DFT results

Within PBEsol on HSE06 geometries, Ge on Al's site next to a vacancy of Al in alpha-Al2O3 [R-3c] (charge +1, spin 3/2, about C3 symmetry, nucleus: Al with 6 O at 1.84 to 1.99 Å, 1.87 Å from the atom with the most spin, mean of 3 alike) (remark: a state with opposed spins is lower; the ground state is unsure; the isotropic part lacks core polarization) is found to have a ²⁷Al isotropic hyperfine coupling constant of -5.83 MHz and a ²⁷Al dipolar hyperfine coupling b (A_∥ = a_iso + 2b) of 0.33 MHz. Within DD-PBE0 on HSE06 geometries, the N vacancy (V_N) in AlN (charge +2, spin 1/2, about C3v symmetry, nucleus: Al with 4 N at 1.88 to 1.89 Å, 3.14 Å from the atom with the most spin) (remark: the isotropic part lacks core polarization) is found to have a ²⁷Al isotropic hyperfine coupling constant of 9.33 MHz and a ²⁷Al dipolar hyperfine coupling b (A_∥ = a_iso + 2b) of 0.39 MHz.